With DFT-HSE06, we obtain for MgScIr4 (F-43m) (+1% [111] uniaxial strain) a volume of 16.4 Å³/atom.
Calculations on Sr4Zr3O10 (I4/mmm) (+3% [100] uniaxial strain) with DFT-r2SCAN yield a volume of 15.1 Å³/atom.
Calculations on La3Pt2CuIn3 (P-62m) with DFT-r2SCAN yield a volume of 23.8 Å³/atom.
Calculations on Ba4Mg4AsP3O2 (Amm2) (-1.5% biaxial strain in the (010) plane) with DFT-PBEsol yield a volume of 21.5 Å³/atom.